Compound & Space group & Functional & Result \\
\hline
ScZn2Al & Amm2 & r²SCAN & EFG V$_{zz}$ (Al) 1.75 ×10²¹ V/m²; EFG asymmetry (Al) 0.19; Al quadrupolar coupling constant C$_Q$ (absolute value) 6.20 MHz; highest Al NQR frequency 1.85 MHz \\
monoclinic Na$_2$PaNpTe$_4$ & P2/m & r²SCAN+rVV10 & Fermi-level density of states 0.29 per eV per atom \\